Task: estimate the DFT-HSE06 result for Y3CuAl3Si2(10-10) surface (P-62m) (11.9 Å thick) (remark: doubtful).
Answer: density of states N(E) averaged over approximately EF ± 0.2 eV 0.401 states/eV per atom

Q: What does r2SCAN+rVV10 give for MgSc2Fe(110) surface (P4/mmm) (11.0 Å thick)?
A: The density of states N(E) averaged over approximately EF ± 0.2 eV is 0.929 states/eV per atom.

Task: estimate the DFT-r2SCAN result for VWGeSi3(010) surface (Amm2) (9.0 Å thick) (remark: doubtful: the cells may be in different spin or electronic states, so their differences needn't come from the stated change).
Answer: density of states N(E) averaged over approximately EF ± 0.2 eV 0.655 states/eV per atom

Task: estimate the DFT-PBEsol result for VMo2 (P21/m).
Answer: density of states N(E) averaged over approximately EF ± 0.2 eV 0.608 states/eV per atom, Voigt–Reuss–Hill shear modulus 104.7 GPa, VRH-averaged elastic modulus E 276.4 GPa, Poisson's ratio (Hill) 0.319, aggregate compressional wave velocity VP 6.527 km/s and transverse elastic wave velocity in the polycrystal 3.363 km/s